{"compound": "a-SiO₂ surface with OH coverage of 4.1 nm⁻²", "system": "etch step (*O)2SiF2 + H2S(g) → (*O)SiF2(SH) + *OH (H2S breaking the Si-O back bond; once the site has reacted with 1 HF), at the Si that starts bonded to F at 1.57, F at 1.58, O at 1.60 and O at 1.61 Å, whose 1.61 Å bond breaks, 1.45 nm² cell", "method": "transition-state theory on RPBE//r²SCAN+rVV10", "remark": "r2SCAN+rVV10 missed its lab check on barriers; one patch of a glass that a learned potential made; one site of one small amorphous model; the surface is metastable, as it has a lower form", "log10 of the reaction rate per free site in s⁻¹ from the gas phase at 1 Torr and 25 °C": -27.6, "log10 of the reaction rate per free site in s⁻¹ from the gas phase at 1 Torr and 250 °C": -15.0, "log10 of the reaction rate per free site in s⁻¹ from the gas phase at 1 Torr and 600 °C": -8.1}
{"compound": "stepped Si(001)-2x1:H surface, SB steps, no rebonding at the edge", "system": "reaction Si2H6(g) + H* → SiH3* + SiH4(g) (exchange with a surface group; the molecule's Si atom gives one of its own H atoms to the leaving group, and takes the surface's) at a surface Si atom at a step's edge, 4.73 nm² cell", "method": "transition-state theory on rev-vdW-DF2//r²SCAN+rVV10", "remark": "not checked against measurements", "log10 of the reaction rate per free site in s⁻¹ from the gas at 1 Torr and 400 °C": -8.0, "log10 of the reaction rate per free site in s⁻¹ from the gas at 1 Torr and 600 °C": -5.5, "log10 of the reaction rate per free site in s⁻¹ from the gas at 1 Torr and 800 °C": -3.9, "log10 of the reaction rate per free site in s⁻¹ from the gas at 1 Torr and 1000 °C": -2.8, "common logarithm of the rate constant in s⁻¹ for the adsorbed reactant to cross the barrier at 400 °C": 0.0, "common logarithm of the rate constant in s⁻¹ for the adsorbed reactant to cross the barrier at 600 °C": 2.7}